{"compound": "Mn4RhCo3", "space_group": "I4/mmm, tetragonal", "system": "(100) surface plane, thickness t = 8.1 Å", "method": "DFT-r2SCAN", "average nearest-neighbour interatomic distance [angstrom]": 2.478, "distance between the top and bottom atomic planes of the slab [angstrom]": 6.339, "shortest interatomic distance d_min [angstrom]": 2.442}